Computed values

ωB97M-V//ωB97X-D3(BJ) run on gaseous CoCp, name: (cyclopentadienyl)cobalt (remark: a structure keeps a stray imaginary mode) finished: cobalt 4s content of the orbital containing the added electron in the relaxed negative ion = 72 %, residual weight of the relaxed anion's extra-electron orbital after projecting out the occupied free-atom shells = 25 %, RMS radius of the excess-electron orbital in the relaxed anion = 2.4 Å